Calculations on amorphous BYAlOxNy (B:Y:Al = 50:32:18, O:N = 80:20) with r2SCAN with HSE06's shift (remark: a learned potential made the glass) yield a computed optical band gap (Tauc) of 4.93 eV and a refractive index at 633 nm of 1.823. Calculations on amorphous Te0.4Se0.3Ge0.2Sb0.1 with r2SCAN+rVV10 (remark: a learned potential made the glass) yield a gravimetric density of 5.091 g cm⁻³, an elastic modulus of 18.3 GPa, a mean coordination number (MCN) of 2.56, a bond length (mean) of 2.604 angstrom and a formation energy relative to the pure elements of -0.0590 eV per atom. With r2SCAN+rVV10, we obtain for amorphous Al0.59B0.34Zr0.07O1.535 (remark: a learned potential made the glass) a gravimetric density of 3.053 g cm⁻³, an elastic modulus of 125 GPa, an average cation CN of 4.30, a bond length (mean) of 1.742 angstrom and a formation energy relative to the pure elements of -3.01 eV per atom. With r2SCAN+rVV10, we obtain for amorphous Si0.71B0.13Al0.08Y0.08O1.855 (remark: a learned potential made the glass) a gravimetric density of 2.458 g cm⁻³, an elastic modulus of 64.8 GPa, an average cation CN of 4.00, a bond length (mean) of 1.682 angstrom and a formation energy relative to the pure elements of -2.99 eV per atom.